Calculations on an O atom (bonded to 3 In and 1 Ga; 3.61 Å from the defect) at interstitial H (charge -1; as H on metal; nearest metals Zn at 1.6 Å, Zn at 1.8 Å, In at 2.7 Å, In at 2.7 Å and Zn at 3.2 Å) in am-InGaZnO4 with r2SCAN meta-GGA (remark: not checked against measurements; a learned potential made the glass; usually not the lowest form at this charge; includes a lasting rearrangement of the glass; without the cell's charged background, about 0.2 eV higher per unit of positive charge; with the core hole its sign may differ) yield an initial-state chemical shift of the O 1s binding energy from its mean in the defect-free film of 0.02 eV and an O 1s binding energy shift without final-state effects, relative to the same atom in the absence of the defect of 0.03 eV.